Simulation summary

[r²SCAN] Cl substituting for Ni at the coincidence interface of NiAl(110) with Ta-terminated WC-type TaN(0001), one solute atom per 1.51 nm², matched at 13:20 surface cells, rotated by 16.1°, TaN strained by 1.5% and -0.6% (remark: not checked against measurements; an idealized interface, with no sites tried inside the TaN; the host has moments that may be an artifact; the conductor would break within itself first): E_seg,FS (substitutional site in bulk NiAl, solute on the NiAl fracture surface, negative if favourable) = -5.03 eV
[r²SCAN] S substituting for Al at the coincidence interface of NiAl(110) with bcc Ta(110), 0.70 nm² of interface per solute atom, supercell with 2:3 surface cells, rotation angle 0°, in-plane strains in Ta of 0.1% and 0.1% (remark: not checked against measurements; an idealized interface, with no sites tried inside the Ta; the conductor would break within itself first): E_seg,FS (substitutional site in bulk NiAl, solute on the NiAl fracture surface, negative if favourable) = -2.22 eV
[r²SCAN] Ni occupying Al sites at the coincidence-lattice interface of NiAl(110) against Si-terminated SiC(111) of the 3C polytype, one antisite in an interface area of 1.16 nm², surface-cell ratio 10:14, relative rotation 10.9°, mismatch accommodated in SiC (1.4%, -0.6%) (remark: not checked against measurements; an idealized interface, with no sites tried inside the SiC; includes a transfer of charge that parted faces wouldn't have): free-surface segregation energy from a substitutional site in bulk NiAl (negative if bound) (antisite atom on the SiC fracture surface) = 1.65 eV
[r²SCAN] P substituting for Ni at the coincidence interface of NiAl(110) with Ru(0001), one solute atom per 0.93 nm², matched at 8:15 surface cells, rotated by 30°, Ru strained by -0.2% and -2.2% (remark: not checked against measurements; an idealized interface, with no sites tried inside the Ru; the conductor would break within itself first): free-surface segregation energy from a substitutional site in bulk NiAl (negative if bound) (solute on the Ru fracture surface) = -3.22 eV